DFT results

rhombohedral NiAgTe2 (space group R-3m) | r²SCAN | unscreened Drude plasma energy: 5.36 eV | smallest principal value of unscreened ħω_p: 4.57 eV | lowest plasmon energy: 16.35 eV | −Re(ε)/Im(ε) at a wavelength of 633 nm: 0.57 | fraction of incident sunlight absorbed by an opaque specimen: 38 % | visible light transmittance of a 10 nm film: 39 %
trigonal ordered Hf0.75Ti0.25Sb0.5P0.5 (space group P3m1) | r²SCAN | unscreened Drude plasma energy: 2.39 eV | smallest principal value of unscreened ħω_p: 2.08 eV | lowest plasmon energy: 18.85 eV | fraction of incident sunlight absorbed by an opaque specimen: 48 % | visible light transmittance of a 10 nm film: 29 % | hyperbolic window width: 0.00 eV
MgCoSi (space group P4/nmm) | r²SCAN | unscreened Drude plasma energy: 4.94 eV | smallest principal value of unscreened ħω_p: 4.77 eV | lowest plasmon energy: 17.98 eV | −Re(ε)/Im(ε) at a wavelength of 633 nm: 0.19 | fraction of incident sunlight absorbed by an opaque specimen: 45 % | visible light transmittance of a 10 nm film: 36 %
hexagonal Cu3Pt9B5 (space group P-62m) | r²SCAN | unscreened Drude plasma energy: 3.11 eV | smallest principal value of unscreened ħω_p: 2.03 eV | −Re(ε)/Im(ε) at a wavelength of 633 nm: 0.21 | fraction of incident sunlight absorbed by an opaque specimen: 41 % | visible light transmittance of a 10 nm film: 26 % | average interband contribution to Im(ε) in the 800–2500 nm range: 44
Ti2WRh9 (space group P4/mmm) | r²SCAN | unscreened Drude plasma energy: 5.44 eV | smallest principal value of unscreened ħω_p: 5.20 eV | lowest plasmon energy: 9.56 eV | fraction of incident sunlight absorbed by an opaque specimen: 34 % | visible light transmittance of a 10 nm film: 8 % | hyperbolic window width: 0.00 eV
La2Ni4Sn3Ge (space group P-4m2) | r²SCAN | unscreened Drude plasma energy: 4.25 eV | smallest principal value of unscreened ħω_p: 3.35 eV | lowest plasmon energy: 14.03 eV | −Re(ε)/Im(ε) at a wavelength of 633 nm: 0.11 | fraction of incident sunlight absorbed by an opaque specimen: 45 % | visible light transmittance of a 10 nm film: 37 %
monoclinic AuSc (space group P21/m) | r²SCAN | unscreened Drude plasma energy: 3.95 eV | smallest principal value of unscreened ħω_p: 3.19 eV | lowest plasmon energy: 12.11 eV | −Re(ε)/Im(ε) at a wavelength of 633 nm: 0.57 | fraction of incident sunlight absorbed by an opaque specimen: 40 % | visible light transmittance of a 10 nm film: 38 %
cubic GaAgPdSc (space group F-43m) | r²SCAN | unscreened Drude plasma energy: 4.89 eV | lowest plasmon energy: 12.83 eV | −Re(ε)/Im(ε) at a wavelength of 633 nm: 0.81 | fraction of incident sunlight absorbed by an opaque specimen: 42 % | visible light transmittance of a 10 nm film: 47 % | average interband contribution to Im(ε) in the 800–2500 nm range: 31
AuP2 (space group C2/c) | r²SCAN | unscreened Drude plasma energy: 4.30 eV | smallest principal value of unscreened ħω_p: 3.25 eV | lowest plasmon energy: 17.25 eV | fraction of incident sunlight absorbed by an opaque specimen: 53 % | visible light transmittance of a 10 nm film: 36 % | hyperbolic window width: 0.10 eV
orthorhombic In5Cu2Ca (space group Immm) | r²SCAN | unscreened Drude plasma energy: 5.09 eV | smallest principal value of unscreened ħω_p: 4.42 eV | lowest plasmon energy: 11.62 eV | −Re(ε)/Im(ε) at a wavelength of 633 nm: 0.68 | fraction of incident sunlight absorbed by an opaque specimen: 29 % | visible light transmittance of a 10 nm film: 15 %
ZrTaNbIr (space group F-43m) | r²SCAN | unscreened Drude plasma energy: 4.78 eV | lowest plasmon energy: 14.33 eV | −Re(ε)/Im(ε) at a wavelength of 633 nm: 0.03 | fraction of incident sunlight absorbed by an opaque specimen: 34 % | visible light transmittance of a 10 nm film: 15 % | average interband contribution to Im(ε) in the 800–2500 nm range: 60
Ho3In5 (space group Cmcm) | r²SCAN | unscreened Drude plasma energy: 3.33 eV | smallest principal value of unscreened ħω_p: 2.88 eV | lowest plasmon energy: 12.58 eV | −Re(ε)/Im(ε) at a wavelength of 633 nm: 0.15 | fraction of incident sunlight absorbed by an opaque specimen: 40 % | visible light transmittance of a 10 nm film: 24 %
tetragonal PdNiTaTi (space group P4mm) | r²SCAN | unscreened Drude plasma energy: 4.36 eV | smallest principal value of unscreened ħω_p: 3.46 eV | lowest plasmon energy: 12.71 eV | −Re(ε)/Im(ε) at a wavelength of 633 nm: 0.01 | fraction of incident sunlight absorbed by an opaque specimen: 41 % | visible light transmittance of a 10 nm film: 17 %
tetragonal Sn4Cu3IrCa2 (space group P-4m2) | r²SCAN | unscreened Drude plasma energy: 5.06 eV | smallest principal value of unscreened ħω_p: 2.83 eV | lowest plasmon energy: 13.23 eV | −Re(ε)/Im(ε) at a wavelength of 633 nm: 0.83 | fraction of incident sunlight absorbed by an opaque specimen: 36 % | visible light transmittance of a 10 nm film: 41 %
Pt5CuZn6 (space group P2/m) | r²SCAN | unscreened Drude plasma energy: 6.68 eV | smallest principal value of unscreened ħω_p: 5.79 eV | lowest plasmon energy: 14.98 eV | −Re(ε)/Im(ε) at a wavelength of 633 nm: 0.50 | fraction of incident sunlight absorbed by an opaque specimen: 33 % | visible light transmittance of a 10 nm film: 32 %
ZrNi4Ga (space group F-43m) | r²SCAN | unscreened Drude plasma energy: 3.16 eV | lowest plasmon energy: 14.89 eV | −Re(ε)/Im(ε) at a wavelength of 633 nm: 0.15 | fraction of incident sunlight absorbed by an opaque specimen: 39 % | visible light transmittance of a 10 nm film: 23 % | average interband contribution to Im(ε) in the 800–2500 nm range: 46